With r²SCAN+rVV10, we obtain for Sr<sub>3</sub>GaP<sub>3</sub> (Cmce) a constant-volume specific heat capacity at 298 K of 0.384 kJ/(kg K).

Calculations on silver hexafluorosilicate (C2/m) with r2SCAN yield a constant-volume specific heat capacity at 298 K of 0.501 kJ/(kg K).